With r2SCAN + T-matrix and Boltzmann transport, we obtain for In on the Be site (In_Be) in wurtzite BeO (P63mc, hexagonal) (charge -1, no free-carrier scattering, averaged over directions) (remark: this method missed its lab check on dopants that give free carriers; the defect's scattering is probably a little low) a lattice thermal conductivity at 300 K (1e17 defects/cm³) of 352 W/(m K), a lattice thermal conductivity at 300 K (1e18 defects/cm³) of 339 W/(m K), a lattice thermal conductivity at 300 K (1e19 defects/cm³) of 264 W/(m K), a lattice thermal conductivity at 300 K (1e20 defects/cm³) of 100 W/(m K) and a lattice thermal conductivity at 300 K (1e21 defects/cm³) of 22.0 W/(m K).
With scalar-relativistic Hartree-Fock, we obtain for a pair of neutral Cu and Ru atoms in vacuum (lowest electronic state found, head-on collision, by centre-of-mass energy) (remark: not checked against measurements) a distance of closest approach (at 1 eV) of 2.119 Å, a distance of closest approach (at 3 eV) of 1.898 Å, a distance of closest approach (at 10 eV) of 1.607 Å, a distance of closest approach (at 30 eV) of 1.332 Å, a distance of closest approach (at 100 eV) of 1.049 Å and a distance of closest approach (at 300 eV) of 0.817 Å.
With DFT-r2SCAN, we obtain for Cu on the Zr site (Cu_Zr) in monoclinic HfZrO4 (P21, monoclinic) (an ordered alloy) a Bader charge of the Cu atom (defect charge +3) of 1.35 e, a Bader charge of the Cu atom (defect charge +2) of 1.43 e, a Bader charge of the Cu atom (defect charge +1) of 1.44 e, a Bader charge of the Cu atom (defect charge -1) of 1.44 e, a Bader charge of the Cu atom (defect charge -2) of 1.24 e and a Bader charge of the Cu atom (defect charge -3) of 0.75 e.
Calculations on gallium vacancies in beta-Ga2O3 (C2/m, monoclinic) (octahedral Ga site, charge -3, no free-carrier scattering, 1e20 defects/cm³, averaged over directions) with PBEsol (partly with r2SCAN force constants) + T-matrix and Boltzmann transport (remark: the same calculation in r2SCAN missed its lab check on dopants that give free carriers; the defect's scattering is probably a little low; a lower structure may have been missed; this charge state may not be the stable one) yield a lattice thermal conductivity at 200 K of 18.2 W/(m K), a lattice thermal conductivity at 400 K of 9.73 W/(m K) and a lattice thermal conductivity at 600 K of 6.78 W/(m K).
With DFT-HSE06, we obtain for Y on Zr's site in ZrO2 (P42/nmc) (remark: this charge state isn't settled) a distance from the Y atom to its nearest neighbour, O (charge +1) of 2.17 Å, a displacement of the Y atom from the lattice site (charge +1) of 0.09 Å, a distance from the Y atom to its nearest neighbour, O (charge -1) of 2.22 Å and a displacement of the Y atom from the lattice site (charge -1) of 0.00 Å.
With PBE0-D3(BJ)//ωB97X-D3(BJ), we obtain for the gas-phase dissociative ionization e⁻ + TaCl4(NMe2) → TaCl3(NMe2) + Cl⁺ + 2 e⁻ (remark: not checked against measurements) a thermochemical threshold energy at 0 K of 16.75 eV.
Calculations on one Cl atom captured by the Sc monovacancy in cubic ScAl (Pm-3m, cubic) (Cl next to 1 Al and 4 Sc, one Al atom moved from its own site to a site of Sc, including the vacancy's formation, Cl taken from HCl with release of H2, removed Sc referred to the pure element) with r2SCAN+rVV10 on rescaled r2SCAN geometries (remark: not checked against measurements) yield a solution energy (without zero-point energy) of 1.87 eV and a solution energy (with zero-point energy from r2SCAN) of 1.87 eV.
Calculations on N_O in a-InGaZnO4 (at an O site originally bonded to Zn at 1.91 Å, In at 2.16 Å, In at 2.16 Å, In at 2.29 Å) with DFT-r2SCAN (remark: a learned potential made the glass; not checked against measurements, and a related check on crystals missed; a single hole may be bound too weakly; one site in one model) yield a transition level below conduction band (+1/0) of 1.26 eV, a transition level below conduction band (0/-1) of 0.72 eV, a transition level above valence band (+1/0) of 0.13 eV and a transition level above valence band (0/-1) of 0.67 eV.
Calculations on a Zn atom (bonded to 4 O; 3.45 Å from the defect) at interstitial H (charge -1; as H on metal; nearest metals Zn at 1.6 Å, Zn at 1.7 Å, Zn at 2.4 Å, Zn at 2.6 Å and Zn at 3.1 Å) in non-crystalline In-Zn oxide of metal composition In:Zn = 1:5 with LAK on r2SCAN geometries (remark: such values missed their lab check; a learned potential made the glass; usually not the lowest form at this charge) yield a quadrupole coupling C_Q of ⁶⁷Zn of -9.9 MHz.
Calculations on the reaction [C2H3O2]* + HfCp2Cl2 → Cl* + [C2H3O2]Hf(C5H5)2Cl (HfCp2Cl2 = dichlorobis(cyclopentadienyl)hafnium) at a full inhibitor layer of acetic acid (bound by AcOH + NH2* → C2H3O2* + NH3; 4.3 per nm²), less one molecule per cell, on a-Si3N4 with 4.3 NH2/nm² and 4.3 NH/nm² (1.16 nm² cell) with r2SCAN+rVV10 (remark: not checked against measurements; its edge-sharing tetrahedra may be unusually reactive; one patch of a glass that a learned potential made; the slab has a lower form) yield a transition-state energy (relative to the separated reactants) of 1.58 eV, an activation barrier (from the adsorbed state) of 2.63 eV, a reaction energy (from the separated reactants to the adsorbed products) of -0.48 eV and a reaction energy (from the separated reactants to the separated products) of 0.33 eV.
With r2SCAN-D4//ωB97X-D3(BJ), we obtain for the gas-phase ion-pair formation e⁻ + TiCpH2 → TiCpH⁺ + H⁻ + e⁻ (remark: not checked against measurements) a thermochemical threshold energy at 0 K of 8.31 eV.
Calculations on (111) cleavage through a layer of substitutional Mo on Cu sites in cubic Cu (Fm-3m, cubic) (4.52 Mo per nm² or 1 per 4 primitive cells of the plane, neutral cell, cut between atomic planes 2.06 Å apart) with PBEsol on rescaled r2SCAN geometries (remark: the same calculation in r2SCAN missed its lab check; may be of another magnetic state) yield a change in the relaxed work of separation per Mo atom (its segregation energy from the crystal to the new surface, negative if it embrittles) of 0.26 eV and a relative change in the relaxed work of separation (from the pure crystal's) of 5.7 %.
Calculations on an O atom (bonded to 1 In and 2 Ga at 1.85 to 2.08 Å) in amorphous mixed oxide of indium, gallium and zinc in the atomic proportions 2:2:1 (defect-free, quenched sample 4) with HSE06 on r2SCAN geometries (remark: such values missed their lab check; a learned potential made the glass) yield a quadrupole coupling C_Q of ¹⁷O of 2.92 MHz.
With optB88-vdW//rev-vdW-DF2, we obtain for Hf(NH2)Cl3* → HfCl3* + NH2* on Hf/N-terminated HfN(100) (remark: the same calculation in rev-vdW-DF2 missed its lab check; the program warned about an electronic state) an activation barrier from the adsorbed reactant of 1.52 eV.
With PW6B95-D3(BJ)//ωB97X-D3(BJ), we obtain for the pre-reaction complex of the gas-phase ligand exchange SiH3N(CH3)2 + AlI3 → SiH2IN(CH3)2 + AlHI2 (singlet) (remark: not checked against measurements) an enthalpy at 298 K relative to the separated reactants of -143.7 kJ/mol.
Calculations on a top Zn atom (originally bonded to 4 F and 1 O) carrying 1 CH3 (the surface has 1 F fewer) on fluorinated (10-10)-oriented wurtzite ZnO, fluorine areal density 11.9×10¹⁴ cm⁻² (1.34 nm² cell) with r2SCAN+rVV10 (remark: the surface is metastable, as it has a lower form) yield a Bader charge of the Zn atom of 1.07 e, a total Bader charge of the ligands of -0.29 e, an outward displacement of the Zn atom of 1.69 Å, a length of the Zn atom's shortest bond to the surface of 1.94 Å and a number of the Zn atom's remaining bonds to the surface of 2.